Computed values

Compound  Space group  System  Theory  Remark  Result
Ga2Rh2Ge  P-3m1  -  AM05  -  computed band gap 0.00 eV
AlBAsSb  Pmm2  (001) in-plane biaxial strain of -1%  HSE06  -  computed band gap 0.00 eV
Zn5CaAs4  P-3m1  -  PBEsol  -  formation energy -0.33 eV/atom
VHfGe2  Imm2  -  HSE06  doubtful: it relaxed to a cell whose proportions differ from the given one's by over 8%  computed band gap 0.00 eV
CdI2-type silicon disulfide  -  under 3 GPa  HSE06+D3(BJ)  -  computed smallest direct gap 2.882 eV
Zn3FeNb2  R-3m  -  MACE-MPA-0 (machine-learned potential)  -  volume 14.8 Å³/atom
AuFrSe  Cmcm  -  r2SCAN+rVV10  -  volume 36.6 Å³/atom
Ag2MgSiS4  I-42m  under 2 GPa  HSE06  -  computed band gap 2.77 eV
CuTiB  P-3m1  -  r²SCAN  -  density of states within about 0.2 eV of the Fermi level 0.432 states/eV per atom; Drude plasma energy (mean over directions) 3.164 eV; Drude plasma energy (in the basal plane) 3.675 eV; Drude plasma energy (along c) 1.741 eV; resistivity times mean free path, ρλ (mean over directions) 18.87 10⁻¹⁶ Ω m²; resistivity times mean free path, ρλ (in the basal plane) 14.13 10⁻¹⁶ Ω m²
V3HfC2N2  P3m1  -  r²SCAN  doubtful  resistivity from phonons at 300 K (in the basal plane) 126.2 μΩ cm; resistivity from phonons at 300 K (along c) 47.16 μΩ cm; electron-phonon coupling constant λ 0.984; electrons' mean free path at 300 K 1.371 nm
Zn3HgSeTe3  Amm2  -  LDA  -  volume 27.5 Å³/atom
SnCoFeCr  F-43m  -  HSE06  -  volume 15.2 Å³/atom
Ni2ReTi3  P4/mmm  ε_[100] = +3%, uniaxial  r2SCAN+rVV10  -  computed band gap 0.00 eV
NbWS4  Amm2  -  GFN1-xTB (tight binding)  doubtful: it relaxed to a cell whose proportions differ from the given one's by over 8%  lowest optical phonon at the zone centre (negative if imaginary) 23.23 cm⁻¹
CuRuAlCo  I4/mmm  -  HISS  -  magnetic moment 0.67 μB/atom
Hf4RhIn  P4/mmm  -  MACE-MPA-0 (machine-learned potential)  -  formation energy -0.41 eV/atom